DFT results

- gaseous MoCp2H2⁻, doublet, anion of: bis(cyclopentadienyl)dihydridomolybdenum: ωB97X-D3(BJ) (remark: the ion is at best metastable) highest Hirshfeld spin population on one cyclopentadienyl ligand 0.23, unpaired spin population on each terminal H of the central Mo from Hirshfeld analysis 0.01